Simulation summary

| Crystal | Symmetry | Case | Theory | Remark | E_surf [J/m2] |
|---|---|---|---|---|---|
| rhombohedral PtPd₃Bi₈ | R3̄ | (0001)-oriented surface, 3.9 Å film | PET-OMAD-S (machine-learned potential) | - | 0.4 |
| monoclinic Cd₃HgSeTe₃ | Cm | (0 1 0)-oriented surface, 6.8 Å film | HSE06 | - | 0.2 |
| hexagonal NiSn₃ | P6₃/m | (101̄0)-oriented surface, 12.2 Å film | HSE03 | doubtful: it includes the strain energy of another functional's geometry | 0.4 |
| In2AlN3 | P-3m1 | (11-20) surface, 9.4 Å film | SG4 | doubtful: it includes the strain energy of another functional's geometry | 1.8 |
| monoclinic Bi₃SbTe₂ | C2/c | (0 1 0)-oriented surface, 7.0 Å film | vdW-DF-cx | doubtful: it includes the strain energy of another functional's geometry | 0.5 |
| trigonal V₃Mo₂Cr₄ | P3̄m1 | (101̄0)-oriented surface, 3.6 Å film | r2SCAN | - | 3.3 |
| monoclinic Fe₂Co₃Ni₂ | C2/m | (1 0 0)-oriented surface, 3.8 Å film | HSE06 | doubtful: it includes the strain energy of another functional's geometry | 2.2 |
| LaIrAl | P-62m | (10-10) surface, 18.3 Å film | vdW-DF-C09 | doubtful: it includes the strain energy of another functional's geometry | 1.6 |
| orthorhombic V₂Ni₃ | Cmcm | (1 0 0)-oriented surface, 12.6 Å film | PBEsol | - | 3.0 |
| tetragonal Au₃Ag₂ | P4/m | (1 1 0)-oriented surface, 18.0 Å film | r2SCAN | - | 1.1 |
| rhombohedral ordered BaSe₀.₅Te₀.₅ | R3̄m | (112̄0)-oriented surface, 14.3 Å film | SevenNet-l3i5 (machine-learned potential) | - | 0.5 |
| tetragonal HfFeGe | I4/mmm | (0 0 1)-oriented surface, 19.7 Å film | PBEsol | - | 1.5 |
| vacancy-ordered double perovskite Rb₂ZrCl₆ | - | (1 1 1)-oriented surface, 5.8 Å film | PBEsol | - | 0.1 |
| tetragonal Mg₃Zn₂In | P4/mmm | (1 1 0)-oriented surface, 4.6 Å film | PET-OMat-S (machine-learned potential) | - | 0.6 |
| trigonal TaVN | P3m1 | (112̄0)-oriented surface, 6.0 Å film | PET-OMat-S (machine-learned potential) | - | 2.7 |
| trigonal La₃N₂S | P3̄m1 | (112̄0)-oriented surface, 3.8 Å film | r2SCAN | - | 0.8 |
| monoclinic Pd₆ZnIn₅ | C2/m | (0 1 0)-oriented surface, 20.5 Å film | r²SCAN+SOC | doubtful: it includes the strain energy of another functional's geometry | 0.9 |
| YPtPdIn | F-43m | (110) surface, 7.1 Å film | PET-MAD-S 1.6 (machine-learned potential) | - | 1.0 |
| SrHN | I4mm | (110) surface, 7.9 Å film | r2SCAN | doubtful: the cell's symmetry or starting geometry may have kept it from a lower structure | 0.3 |
| tetragonal ordered Hg₀.₄Zn₀.₆Te | I4̄m2 | (1 0 0)-oriented surface, 8.8 Å film | r2SCAN | doubtful: it includes the strain energy of another functional's geometry | 0.2 |
| monoclinic Hg₂ZnTe₃ | Cc | (0 1 0)-oriented surface, 13.5 Å film | PET-OMAD-S (machine-learned potential) | - | 0.2 |
| CsNiBr3 | P63/mmc | (11-20) surface, 14.8 Å film | LDA | doubtful: it includes the strain energy of another functional's geometry | 0.2 |
| hexagonal KBaSb | P6₃/mmc | (101̄0)-oriented surface, 10.3 Å film | r2SCAN | - | 0.8 |
| Ru2CoNi2Al5 | P4mm | (110) surface, 4.2 Å film | PBEsol | - | 2.3 |